Relaxed structures from a DFT study of C on Ge's site next to In on Ge's site in Ge (Fd-3m)

They can include metastable forms and reference structures, such as a clean host or a free molecule. Learned potentials proposed many of the starting structures, and made any amorphous part.

A periodic cell (CGe254In, charge -1), relaxed in HSE06:
256
Lattice="-11.372 11.372 11.372 11.372 -11.372 11.372 11.372 11.372 -11.372" pbc="T T T"
Ge 8.539 8.545 -8.537
Ge 9.965 10.015 -7.169
Ge 7.171 12.809 -7.169
Ge 7.116 7.119 -7.115
Ge 12.797 7.111 -7.108
Ge 14.219 5.687 -5.682
Ge 5.69 8.533 -5.691
Ge 11.373 8.565 -5.72
Ge 8.54 11.384 -5.702
Ge 5.722 14.217 -5.72
Ge 12.794 4.265 -4.265
Ge 4.27 7.114 -4.268
Ge 9.954 7.13 -4.288
Ge 12.798 9.936 -4.251
Ge 7.116 9.959 -4.278
Ge 4.287 12.797 -4.288
Ge 7.092 15.642 -4.251
Ge 5.705 5.683 -2.865
Ge 11.37 5.698 -2.855
Ge 2.854 14.214 -2.855
Ge 8.525 2.844 -2.842
Ge 14.216 2.844 -2.842
Ge 8.53 8.534 -2.849
Ge 14.22 8.515 -2.833
Ge 5.691 11.374 -2.849
Ge 5.672 17.063 -2.833
Ge 2.758 2.861 -2.749
Ge 7.097 1.431 -1.412
Ge 12.792 1.423 -1.42
Ge 4.275 4.296 -1.438
Ge 9.949 4.271 -1.427
Ge 15.642 4.261 -1.417
Ge 1.452 7.119 -1.438
Ge 7.106 7.11 -1.428
Ge 12.794 7.101 -1.416
Ge 4.267 9.949 -1.428
Ge 9.952 9.953 -1.424
Ge 1.427 12.792 -1.427
Ge 7.11 12.795 -1.424
Ge 4.258 15.638 -1.416
Ge 1.417 18.486 -1.417
Ge 8.525 0.001 0.001
Ge 14.216 0.002 0.001
Ge 19.943 0.043 -0.015
Ge 2.758 0.094 0.018
Ge 5.663 2.846 0.003
Ge 11.37 2.846 0.003
Ge 17.07 2.842 -0.001
Ge 2.83 5.674 -0.039
Ge 8.524 5.686 -0.002
Ge 14.217 5.683 0.004
Ge 0.003 8.507 0.003
Ge 5.677 8.52 0.002
Ge 11.371 8.529 0
Ge 2.842 11.367 -0.002
Ge 8.528 11.372 0.001
Ge 0.003 14.213 0.003
Ge 5.685 14.215 0
Ge 2.839 17.061 0.004
In 1.197 4.04 1.197
Ge 1.425 -1.413 1.425
Ge 12.794 -1.421 1.422
Ge 18.513 -1.387 1.412
Ge 9.949 1.416 1.428
Ge 15.642 1.426 1.417
Ge 7.098 4.261 1.418
Ge 12.792 4.269 1.426
Ge 4.24 7.083 1.399
Ge 9.947 7.107 1.42
Ge 1.418 9.942 1.418
Ge 7.103 9.947 1.417
Ge -1.427 12.792 1.428
Ge 4.263 12.791 1.42
Ge 1.426 15.636 1.426
Ge -1.418 18.486 1.417
Ge 4.275 1.405 1.453
Ge -1.439 7.119 1.453
Ge 2.845 -2.84 2.845
Ge 14.219 -2.839 2.844
Ge 5.705 -0.022 2.84
Ge 17.074 0.01 2.835
Ge 0.017 0.094 2.758
Ge 2.83 2.804 2.83
Ge 8.524 2.841 2.842
Ge 14.218 2.847 2.84
Ge -2.75 2.861 2.758
Ge -0.04 5.673 2.83
Ge 5.668 5.679 2.836
Ge 2.836 8.512 2.836
Ge 8.524 8.525 2.841
Ge -0.002 11.367 2.842
Ge 5.682 11.367 2.841
Ge 0.004 17.061 2.84
Ge 11.37 -0.011 2.854
Ge 11.37 5.694 2.851
Ge -2.855 14.214 2.855
Ge 2.85 14.214 2.85
Ge 4.24 4.242 4.24
Ge 1.399 7.084 4.24
Ge 7.116 -4.272 4.276
Ge 12.797 -4.264 4.268
Ge 4.27 -1.425 4.27
Ge 9.954 -1.445 4.287
Ge 15.648 -1.412 4.257
Ge 1.452 1.405 4.276
Ge 7.106 1.415 4.267
Ge 12.794 1.427 4.258
Ge -1.439 4.296 4.276
Ge 9.947 4.263 4.263
Ge 15.64 4.269 4.264
Ge -4.268 7.114 4.271
Ge 7.096 7.099 4.256
Ge 12.792 7.12 4.277
Ge -1.429 9.95 4.267
Ge 4.256 9.94 4.256
Ge 9.947 9.947 4.261
Ge -4.289 12.797 4.287
Ge 1.42 12.791 4.263
Ge 7.104 12.791 4.261
Ge -1.416 15.638 4.258
Ge 4.277 15.635 4.277
Ge 8.539 -5.694 5.702
Ge 14.217 -5.684 5.689
Ge 11.373 -2.877 5.722
Ge 5.69 -2.848 5.69
Ge 2.84 -0.022 5.705
Ge 8.53 -0.006 5.691
Ge 14.22 0.01 5.672
Ge 0.003 2.846 5.664
Ge 5.677 2.845 5.677
Ge 11.371 2.843 5.686
Ge -2.866 5.683 5.705
Ge 2.836 5.68 5.669
Ge 8.524 5.685 5.682
Ge 14.216 5.691 5.69
Ge -5.692 8.534 5.69
Ge 0.002 8.52 5.677
Ge 5.68 8.524 5.681
Ge 11.37 8.549 5.706
Ge -2.85 11.374 5.691
Ge 2.841 11.367 5.682
Ge 8.523 11.366 5.678
Ge -5.721 14.217 5.722
Ge 0 14.215 5.686
Ge 5.705 14.214 5.706
Ge -2.834 17.063 5.672
Ge 7.141 -7.117 7.141
Ge 12.797 -7.103 7.116
Ge 4.276 -4.272 7.116
Ge 7.116 -1.435 7.116
Ge 12.798 -1.408 7.093
Ge -1.413 1.431 7.097
Ge 4.267 1.415 7.106
Ge 9.952 1.419 7.11
Ge 1.418 4.261 7.099
Ge 7.104 4.26 7.104
Ge 12.794 4.265 7.107
Ge -7.116 7.12 7.117
Ge -1.429 7.11 7.106
Ge 4.256 7.099 7.097
Ge 9.947 7.105 7.104
Ge 1.417 9.947 7.104
Ge 7.101 9.945 7.101
Ge -4.278 9.959 7.116
Ge -1.424 12.795 7.11
Ge 4.261 12.791 7.104
Ge 9.938 12.781 7.104
Ge -4.252 15.642 7.093
Ge 9.965 -4.326 7.172
Ge -7.169 12.809 7.172
Ge 5.702 -5.694 8.539
Ge 8.54 -2.859 8.541
Ge 14.212 -2.824 8.507
Ge 0.001 0.001 8.526
Ge 5.691 -0.006 8.531
Ge 11.373 -0.003 8.53
Ge -2.842 2.844 8.526
Ge 2.842 2.841 8.524
Ge 8.529 2.844 8.529
Ge -0.002 5.685 8.524
Ge 5.682 5.685 8.524
Ge 11.372 5.688 8.53
Ge -8.537 8.545 8.539
Ge -2.85 8.534 8.531
Ge 2.841 8.525 8.524
Ge 8.523 8.521 8.523
Ge -5.703 11.384 8.541
Ge 0 11.372 8.529
Ge 5.677 11.366 8.523
Ge 8.571 -8.544 8.572
Ge 11.389 -5.771 8.623
Ge 1.427 1.416 9.949
Ge -1.427 4.271 9.949
Ge 4.263 4.263 9.948
Ge 1.42 7.107 9.947
Ge 7.104 7.104 9.948
Ge 4.261 9.947 9.948
Ge 9.938 9.947 9.938
Ge 7.104 12.781 9.938
Ge 7.172 -4.326 9.966
Ge 4.287 -1.445 9.954
Ge 9.959 -1.431 9.96
Ge 7.11 1.419 9.952
Ge 9.952 4.264 9.952
Ge -4.289 7.13 9.954
Ge -7.169 10.015 9.966
Ge -1.424 9.953 9.952
Ge 12.538 -9.778 10.123
Ge 10.122 -7.362 10.123
C 11.253 -8.647 11.254
Ge 8.622 -5.77 11.39
Ge 5.722 -2.877 11.373
Ge 2.854 -0.011 11.37
Ge 8.53 -0.003 11.373
Ge 0.003 2.846 11.37
Ge 5.685 2.843 11.372
Ge -2.855 5.698 11.37
Ge 2.85 5.694 11.371
Ge 8.53 5.687 11.373
Ge 0 8.529 11.371
Ge 5.705 8.549 11.371
Ge 11.37 8.542 11.371
Ge -5.721 8.565 11.373
Ge 10.122 -9.778 12.539
Ge 7.115 -7.103 12.797
Ge 4.268 -4.264 12.797
Ge 1.422 -1.421 12.794
Ge 7.092 -1.408 12.798
Ge -1.42 1.423 12.793
Ge 4.258 1.427 12.795
Ge -4.265 4.265 12.794
Ge 1.426 4.269 12.793
Ge 7.107 4.265 12.794
Ge -7.108 7.111 12.797
Ge -1.416 7.101 12.795
Ge 4.277 7.12 12.792
Ge -4.252 9.936 12.798
Ge 5.689 -5.684 14.217
Ge 2.844 -2.839 14.22
Ge 8.507 -2.824 14.212
Ge 0 0.002 14.216
Ge 5.672 0.01 14.22
Ge -2.842 2.844 14.216
Ge 2.839 2.847 14.218
Ge -5.682 5.687 14.219
Ge 0.004 5.683 14.218
Ge 5.69 5.691 14.216
Ge -2.834 8.515 14.22
Ge 4.256 -1.412 15.649
Ge 1.417 1.426 15.643
Ge -1.418 4.261 15.642
Ge 4.264 4.269 15.64
Ge 2.835 0.011 17.074
Ge -0.002 2.842 17.071
Ge 1.411 -1.387 18.514
Ge -0.016 0.043 19.944

A periodic cell (CGe254In, charge -1), relaxed in r2SCAN:
256
Lattice="-11.352 11.352 11.352 11.352 -11.352 11.352 11.352 11.352 -11.352" pbc="T T T"
Ge 8.522 8.529 -8.522
Ge 9.945 9.995 -7.155
Ge 7.156 12.785 -7.155
Ge 7.102 7.106 -7.103
Ge 12.773 7.098 -7.095
Ge 14.192 5.676 -5.672
Ge 11.352 8.548 -5.71
Ge 8.523 11.362 -5.692
Ge 5.709 14.191 -5.71
Ge 12.77 4.257 -4.257
Ge 4.261 7.1 -4.261
Ge 9.934 7.116 -4.28
Ge 7.101 9.94 -4.27
Ge 12.774 9.917 -4.244
Ge 7.078 15.613 -4.244
Ge 5.694 5.672 -2.86
Ge 8.509 2.838 -2.837
Ge 14.189 2.838 -2.837
Ge 11.348 5.687 -2.849
Ge 8.514 8.518 -2.844
Ge 14.193 8.499 -2.828
Ge 5.679 11.353 -2.844
Ge 2.847 14.188 -2.849
Ge 5.66 17.032 -2.828
Ge 2.754 2.855 -2.748
Ge 7.083 1.427 -1.41
Ge 12.768 1.42 -1.417
Ge 4.267 4.287 -1.436
Ge 9.929 4.262 -1.424
Ge 15.613 4.252 -1.415
Ge 1.448 7.106 -1.436
Ge 7.092 7.097 -1.426
Ge 12.77 7.088 -1.413
Ge 4.258 9.931 -1.426
Ge 9.932 9.935 -1.422
Ge 1.423 12.769 -1.425
Ge 7.096 12.772 -1.422
Ge 4.248 15.609 -1.413
Ge 1.413 18.452 -1.415
Ge 8.509 0 0.001
Ge 14.189 0.001 0
Ge 19.905 0.04 -0.015
Ge 2.754 0.09 0.018
Ge 5.652 2.84 0.003
Ge 11.348 2.84 0.003
Ge 17.039 2.836 -0.002
Ge 2.826 5.665 -0.041
Ge 8.507 5.675 -0.002
Ge 14.191 5.672 0.004
Ge 0.001 8.491 0.003
Ge 5.666 8.505 0.002
Ge 11.349 8.513 0
Ge 2.835 11.347 -0.002
Ge 8.512 11.351 0.001
Ge 0.001 14.187 0.003
Ge 5.674 14.189 0
Ge 2.833 17.03 0.004
In 1.198 4.037 1.2
Ge 1.421 -1.412 1.423
Ge 12.77 -1.42 1.419
Ge 18.477 -1.387 1.409
Ge 9.929 1.413 1.425
Ge 15.613 1.422 1.415
Ge 7.085 4.253 1.416
Ge 12.768 4.261 1.424
Ge 4.232 7.071 1.396
Ge 9.928 7.093 1.417
Ge 1.414 9.924 1.416
Ge 7.09 9.929 1.414
Ge -1.426 12.769 1.425
Ge 4.254 12.767 1.417
Ge 1.422 15.607 1.424
Ge -1.417 18.452 1.415
Ge 4.267 1.401 1.45
Ge -1.438 7.106 1.45
Ge 2.838 -2.836 2.84
Ge 14.192 -2.835 2.839
Ge 5.694 -0.023 2.835
Ge 11.349 -0.012 2.849
Ge 17.042 0.009 2.83
Ge 0.016 0.09 2.755
Ge 2.826 2.796 2.827
Ge 8.507 2.836 2.837
Ge 14.191 2.841 2.834
Ge -2.749 2.855 2.756
Ge -0.043 5.665 2.828
Ge 5.656 5.668 2.831
Ge 11.349 5.682 2.845
Ge 2.829 8.496 2.831
Ge 8.507 8.509 2.836
Ge -0.004 11.346 2.837
Ge 5.67 11.346 2.836
Ge 2.843 14.188 2.845
Ge 0.002 17.03 2.835
Ge 15.618 -1.411 4.249
Ge 4.232 4.233 4.234
Ge 1.394 7.071 4.233
Ge 7.082 7.086 4.248
Ge 4.246 9.921 4.248
Ge 7.102 -4.265 4.268
Ge 12.773 -4.258 4.26
Ge 4.261 -1.423 4.263
Ge 9.934 -1.443 4.279
Ge 1.449 1.401 4.269
Ge 7.092 1.412 4.259
Ge 12.77 1.424 4.25
Ge -1.438 4.287 4.269
Ge 9.928 4.255 4.256
Ge 15.611 4.26 4.257
Ge -4.262 7.1 4.263
Ge 12.768 7.106 4.269
Ge -1.427 9.931 4.259
Ge 9.928 9.929 4.254
Ge 1.415 12.767 4.256
Ge 7.09 12.768 4.254
Ge -1.415 15.609 4.25
Ge 4.267 15.607 4.269
Ge 8.522 -5.684 5.691
Ge 14.19 -5.675 5.678
Ge 11.352 -2.872 5.711
Ge 5.678 -2.844 5.68
Ge 17.03 -2.835 5.67
Ge 2.833 -0.023 5.696
Ge 8.514 -0.007 5.681
Ge 14.193 0.009 5.662
Ge 0.001 2.84 5.654
Ge 5.666 2.84 5.668
Ge 11.35 2.837 5.675
Ge -2.862 5.672 5.695
Ge 2.829 5.668 5.658
Ge 8.507 5.674 5.672
Ge 14.189 5.68 5.68
Ge 0 8.505 5.668
Ge 5.669 8.508 5.67
Ge 11.349 8.532 5.694
Ge 2.834 11.346 5.672
Ge 8.506 11.346 5.668
Ge -2.846 11.353 5.681
Ge -5.712 14.191 5.711
Ge -0.002 14.189 5.675
Ge 5.693 14.188 5.695
Ge -2.83 17.032 5.662
Ge 7.125 -7.105 7.127
Ge 12.773 -7.092 7.102
Ge 4.267 -4.265 7.104
Ge 7.101 -1.433 7.103
Ge 12.774 -1.406 7.08
Ge -1.412 1.427 7.085
Ge 4.258 1.412 7.094
Ge 9.933 1.416 7.097
Ge 15.629 1.422 7.072
Ge 1.414 4.253 7.086
Ge 7.09 4.252 7.092
Ge 12.77 4.257 7.095
Ge -7.104 7.106 7.104
Ge -1.427 7.097 7.094
Ge 4.247 7.086 7.084
Ge 9.928 7.091 7.091
Ge -4.272 9.94 7.103
Ge 1.412 9.929 7.091
Ge 7.087 9.926 7.089
Ge -1.423 12.772 7.097
Ge 4.252 12.768 7.091
Ge 9.919 12.758 7.092
Ge -4.246 15.613 7.08
Ge 9.946 -4.318 7.158
Ge -7.157 12.784 7.158
Ge 5.69 -5.684 8.524
Ge 8.523 -2.854 8.525
Ge 14.185 -2.819 8.491
Ge -0.001 0 8.51
Ge 5.679 -0.007 8.515
Ge 11.351 -0.004 8.515
Ge -2.839 2.838 8.51
Ge 2.836 2.836 8.509
Ge 8.512 2.838 8.514
Ge -0.004 5.675 8.509
Ge 5.67 5.674 8.509
Ge 11.351 5.676 8.515
Ge -8.524 8.529 8.524
Ge -2.846 8.518 8.515
Ge 2.835 8.509 8.509
Ge 8.506 8.505 8.508
Ge 5.666 11.346 8.508
Ge -5.694 11.362 8.525
Ge -0.001 11.351 8.514
Ge 8.553 -8.529 8.554
Ge 11.368 -5.759 8.604
Ge 7.156 -4.318 9.947
Ge 4.277 -1.443 9.936
Ge 9.94 -1.43 9.942
Ge 1.423 1.413 9.931
Ge 7.096 1.416 9.934
Ge -1.426 4.262 9.931
Ge 4.254 4.255 9.93
Ge 9.933 4.256 9.935
Ge -4.282 7.116 9.936
Ge 1.415 7.093 9.929
Ge 7.09 7.091 9.93
Ge -1.423 9.935 9.934
Ge 4.252 9.929 9.93
Ge 9.919 9.929 9.921
Ge -7.157 9.995 9.947
Ge 7.09 12.758 9.921
Ge 12.52 -9.766 10.1
Ge 10.099 -7.345 10.1
C 11.232 -8.633 11.233
Ge 0.001 2.84 11.35
Ge 8.603 -5.759 11.37
Ge 5.709 -2.872 11.353
Ge 2.847 -0.012 11.35
Ge 8.513 -0.004 11.353
Ge 5.673 2.837 11.351
Ge -2.851 5.687 11.35
Ge 2.843 5.683 11.35
Ge 8.513 5.677 11.352
Ge -5.711 8.548 11.353
Ge -0.002 8.513 11.351
Ge 5.693 8.532 11.35
Ge 11.349 8.526 11.35
Ge 10.099 -9.766 12.521
Ge 7.101 -7.092 12.775
Ge 4.259 -4.258 12.775
Ge 1.418 -1.42 12.771
Ge 7.078 -1.406 12.776
Ge -1.419 1.42 12.77
Ge 4.248 1.424 12.772
Ge -4.259 4.257 12.771
Ge 1.422 4.261 12.77
Ge 7.093 4.257 12.771
Ge -7.097 7.098 12.775
Ge -1.415 7.088 12.772
Ge 4.267 7.106 12.769
Ge -4.245 9.917 12.776
Ge 5.677 -5.675 14.192
Ge 2.837 -2.835 14.194
Ge 8.49 -2.819 14.187
Ge -0.001 0.001 14.191
Ge 5.66 0.009 14.194
Ge -2.839 2.838 14.191
Ge 2.833 2.841 14.192
Ge 8.501 2.836 14.201
Ge -5.674 5.676 14.194
Ge 0.002 5.672 14.192
Ge 5.678 5.68 14.191
Ge -2.83 8.499 14.194
Ge 4.247 -1.411 15.62
Ge 1.413 1.422 15.615
Ge 7.07 1.421 15.631
Ge -1.417 4.252 15.615
Ge 4.255 4.26 15.612
Ge 5.669 -2.835 17.032
Ge 2.828 0.009 17.043
Ge -0.004 2.836 17.04
Ge 1.408 -1.387 18.479
Ge -0.017 0.04 19.906
